Computed values

Crystal, Symmetry, Case, Method, Typical d_NN(V–V) [Å], Typical separation of V from its nearest Si neighbour [Å], Typical d_NN(Si–Si) [Å]
hexagonal VSi2 (vanadium disilicide), #180, "randomly placed V atoms on Si sites, c = 3.2/100 per lattice site, or 5% relative to Si sites only", GGA-PBEsol, 3.05, 2.48, 2.47